DFT results

r²SCAN molecular dynamics gives the recoil ejection of GeH2 from the surface of dimerized Si₀.₅Ge₀.₅(100) (2×1) precovered with one H per dimer atom and loaded with an additional 0.8 HF per nm² (kick along the outward normal to the group GeH2 as a whole, which has 1 Ge-Si and 1 Ge-Ge bonds to the surface and whose Ge lies 1.38 Å below the highest atom, 1.22 nm² cell at 0 K, one trajectory after a recoil of 5.391 eV) a greatest force pulling the GeH2 back of 3.24 eV/Å, a rise of the GeH2 at the greatest force of 1.13 Å, an angle of its flight from the normal (as the GeH2 comes clear) of 13 degrees, a kinetic energy of its lateral motion (as the GeH2 comes clear) of 0.00 eV, a kinetic energy of its rotation and vibration (as the GeH2 comes clear) of 0.01 eV and a kinetic energy of the slab (as the GeH2 comes clear) of 0.68 eV.